Calculated properties

Q: What does MACE-MPA-0 (machine-learned potential) give for Ba2Zn3 in Immm?
A: The volume per atom is 30.6 Å³ per atom.

Q: What does DFT (PBEsol) give for TlMgZnBO3Br2 in R3?
A: The static dielectric constant ε0 is 7.5.

Q: What does optB86b-vdW give for TiPtAl5 in P4/mmm?
A: The volume per atom is 16.5 Å³ per atom.

Q: What does vdW-DF-cx give for MgLaCuAu in R3m (same cell size and shape as MgLaPtAu)?
A: The mean density of states in a window of roughly ±0.2 eV centred on EF is 0.659 states/eV per atom and the average Fermi velocity is 4.953 10⁵ m/s.

Task: estimate the HISS result for La2Pt2SbP in P3m1.
Answer: mean density of states in a window of roughly ±0.2 eV centred on EF 0.322 states/eV per atom

Task: estimate the DFT (r2SCAN) result for Ba2N2F in C2/c (+2% isotropic strain within the (001) plane).
Answer: a-axis lattice constant 14.19 Å, lattice constant b 4.264 Å, cell parameter along the c axis 6.964 Å, density 5.244 g/cc, mean nearest-neighbour (NN) spacing 2.096 Å and shortest N nearest-neighbour distance 1.285 Å

Task: estimate the BEEF-vdW result for Co5Al4Ge in P4/mmm.
Answer: lowest Γ-point phonon frequency excluding acoustic modes (imaginary reported as negative) 79.37 cm^-1

Q: What does DFT (PBEsol) give for Ca2TiGeO6 in Fm-3m?
A: The formation enthalpy is -2.77 eV per atom.

Task: estimate the MACE-MPA-0 (machine-learned potential) result for ZnCuO2 in P4/mmm (remark: doubtful: it includes the strain energy of another functional's geometry).
Answer: excess enthalpy over a mechanical mixture of Fm-3m ZnO and Fm-3m CuO 12.08 meV/atom

Task: estimate the DFT (r2SCAN) result for GdKO2 in R-3m.
Answer: magnetic moment per atom 1.75 μB per atom

Task: estimate the hybrid DFT (HSE06) result for HfTiMoPd in P4mm (remark: without LO-TO splitting).
Answer: highest-frequency Γ mode without LO–TO splitting 274 cm^-1

Q: What does DFT (PBEsol) give for Mg2Cd3S5 in R-3m (-1% biaxial strain in the (10-10) plane)?
A: The volume per atom is 18.6 Å³ per atom.